When NbVF6 (space group P-1) is calculated with r²SCAN, the average surface energy of the equilibrium crystal shape is 0.46 J/m², the percentage area of the main crystallographic form in the equilibrium habit is 34 %, the ECS flatness is 1.03, the particle elongation (Gibbs–Wulff construction) is 1.08, the sphericity of the Wulff shape is 0.80 and the formation energy at a particle size of 5 nm is -3.135 eV per atom.
We ran r²SCAN on Si7P6S2 (space group P2/m) and found that its average surface energy of the equilibrium crystal shape is 0.44 J/m², its percentage area of the main crystallographic form in the equilibrium habit is 37 %, its ECS flatness is 1.37, its particle elongation (Gibbs–Wulff construction) is 2.2, its sphericity of the Wulff shape is 0.80 and its formation energy at a particle size of 5 nm is -0.145 eV per atom.